{"compound": "AlCuAg₂", "space_group": "Cm, No. 8", "system": "(010) facet, film 8.9 angstroms in thickness", "method": "DFT (r2SCAN)", "surface energy σ [J/m²]": 1.3}
{"compound": "4H-Ag", "space_group": "P63/mmc", "system": "(0001) surface, 12.1 Å film", "method": "SCC-DFTB (tight binding)", "surface energy σ [J/m²]": 1.1, "measured": "Ag (Fm-3m): mean surface energy 1.14 J/m² (crystal-vapor)"}
{"compound": "Ga₃As₂Sb", "space_group": "I4̄m2, No. 119", "system": "(100) facet, film 10.3 angstroms in thickness", "method": "DFT (r2SCAN)", "remark": "doubtful: it includes the strain energy of another functional's geometry", "surface energy σ [J/m²]": 0.6}
{"compound": "Al₄CuAu", "space_group": "Cmme, No. 67", "system": "(110) facet, film 4.4 angstroms in thickness", "method": "DFT (PBEsol)", "surface energy σ [J/m²]": 1.1}
{"compound": "In₂AgNiPd", "space_group": "P3m1, No. 156", "system": "(112̄0) facet, film 8.7 angstroms in thickness", "method": "PW91", "remark": "doubtful: it includes the strain energy of another functional's geometry", "surface energy σ [J/m²]": 1.0}
{"compound": "In₅P₃As₂", "space_group": "I4̄m2, No. 119", "system": "(100) facet, film 4.3 angstroms in thickness", "method": "TPSS", "remark": "doubtful: it includes the strain energy of another functional's geometry", "surface energy σ [J/m²]": 0.4}
{"compound": "ScInN2", "space_group": "C2/m", "system": "(010) surface, 8.2 Å film", "method": "DFT (PBE)", "surface energy σ [J/m²]": 2.0}
{"compound": "sudburyite (palladium antimonide)", "system": "(112̄0) facet, film 6.1 angstroms in thickness", "method": "PET-OMAD-S (machine-learned potential)", "surface energy σ [J/m²]": 0.9}
{"compound": "NbHfC₂", "space_group": "P6̄m2, No. 187", "system": "(112̄0) facet, film 6.4 angstroms in thickness", "method": "DFT (PBE)", "surface energy σ [J/m²]": 3.3}
{"compound": "AlGaAsSb", "space_group": "P3m1, No. 156", "system": "(112̄0) facet, film 6.3 angstroms in thickness", "method": "PBE+D3(BJ)", "surface energy σ [J/m²]": 0.7}
{"compound": "K₄Cs", "space_group": "C2/m, No. 12", "system": "(010) facet, film 14.7 angstroms in thickness", "method": "DFT (r2SCAN)", "surface energy σ [J/m²]": 0.1}
{"compound": "Lu2Si2O7", "space_group": "C2/m", "system": "(110) surface, 10.6 Å film", "method": "AM05", "remark": "doubtful: it includes the strain energy of another functional's geometry", "surface energy σ [J/m²]": 1.1}
{"compound": "Ba2PtAuAs2", "space_group": "P-6m2", "system": "(11-20) surface, 6.6 Å film", "method": "vdW-DF-cx", "remark": "doubtful: it includes the strain energy of another functional's geometry", "surface energy σ [J/m²]": 1.0}
{"compound": "NbMo", "space_group": "Cmmm", "system": "(100) surface, 6.4 Å film", "method": "SevenNet-0 (machine-learned potential)", "surface energy σ [J/m²]": 2.8}
{"compound": "GaSc₂N₃", "space_group": "P3̄m1, No. 164", "system": "(101̄0) facet, film 8.2 angstroms in thickness", "method": "DFT (PBEsol)", "remark": "doubtful: it includes the strain energy of another functional's geometry", "surface energy σ [J/m²]": 2.8}
{"compound": "rock-salt KCl", "space_group": "Fm-3m", "system": "(110) surface, 11.0 Å film", "method": "rSCAN", "remark": "doubtful: it includes the strain energy of another functional's geometry", "surface energy σ [J/m²]": 0.3, "measured": "KCl (Fm-3m): surface energy 0.11 J/m² (298 K)"}
{"compound": "Cd₃Sc", "space_group": "P6₃/mmc, No. 194", "system": "(0001) facet, film 7.2 angstroms in thickness", "method": "DFT (r2SCAN)", "surface energy σ [J/m²]": 0.9}
{"compound": "AgZr₂", "space_group": "I4/mmm, No. 139", "system": "(001) facet, film 6.0 angstroms in thickness", "method": "PW91", "remark": "doubtful: it includes the strain energy of another functional's geometry", "surface energy σ [J/m²]": 2.2}
{"compound": "carbon dioxide", "space_group": "P3₂21, No. 154", "system": "(0001) facet, film 7.7 angstroms in thickness", "method": "DFT (PBEsol)", "surface energy σ [J/m²]": -0.7}
{"compound": "wurtzite AlSb", "space_group": "P63mc", "system": "(11-20) surface, 13.0 Å film", "method": "DFT (PBEsol)", "surface energy σ [J/m²]": 0.6}
{"compound": "CuSn4", "space_group": "Ccce", "system": "(010) surface, 6.0 Å film", "method": "DFT (PBE)", "surface energy σ [J/m²]": 0.3}
{"compound": "NbHfO₄", "space_group": "Pmmn, No. 59", "system": "(100) facet, film 7.1 angstroms in thickness", "method": "r²SCAN+SOC", "remark": "doubtful: it includes the strain energy of another functional's geometry", "surface energy σ [J/m²]": 1.0}
{"compound": "InGaPAs", "space_group": "Pm", "system": "(010) surface, 18.3 Å film", "method": "DFT (PBEsol)", "surface energy σ [J/m²]": 0.6}
{"compound": "FeSi-type osmium monosilicide", "system": "(001) facet, film 4.8 angstroms in thickness", "method": "DFT (r2SCAN)", "surface energy σ [J/m²]": 2.7}
{"compound": "PtAu", "space_group": "P4/mmm, No. 123", "system": "(110) facet, film 7.9 angstroms in thickness", "method": "SevenNet-l3i5 (machine-learned potential)", "surface energy σ [J/m²]": 1.3}
{"compound": "zinc-blende HgSe", "space_group": "F-43m", "system": "(110) surface, 4.3 Å film", "method": "DFT-LDA", "remark": "doubtful: it includes the strain energy of another functional's geometry", "surface energy σ [J/m²]": 0.3}
{"compound": "cubic gallium nitride", "system": "(110) facet, film 6.4 angstroms in thickness", "method": "DFT (r2SCAN)", "surface energy σ [J/m²]": 2.0}
{"compound": "InSc₂N₃", "space_group": "P2₁/m, No. 11", "system": "(100) facet, film 16.6 angstroms in thickness", "method": "DFT (PBEsol)", "surface energy σ [J/m²]": 2.5}
{"compound": "WZ indium phosphide", "system": "(101̄0) facet, film 14.5 angstroms in thickness", "method": "DFT (PBE)", "surface energy σ [J/m²]": 0.5, "measured": "InP (F-43m): surface energy 0.86 J/m² (single crystal, (110) face, indentation bend fracture)"}
{"compound": "FeB-type titanium monosilicide", "space_group": "Pnma, No. 62", "system": "(100) facet, film 6.5 angstroms in thickness", "method": "DFT (PBEsol)", "remark": "doubtful: it includes the strain energy of another functional's geometry", "surface energy σ [J/m²]": 2.5}
{"compound": "corundum V2O3", "space_group": "R-3c", "system": "(0001) surface, 4.7 Å film", "method": "PET-OMat-S (machine-learned potential)", "surface energy σ [J/m²]": 1.3}
{"compound": "Sr2Pt2Cd", "space_group": "Immm", "system": "(100) surface, 4.5 Å film", "method": "DFT (r2SCAN)", "remark": "doubtful: it includes the strain energy of another functional's geometry", "surface energy σ [J/m²]": 0.7}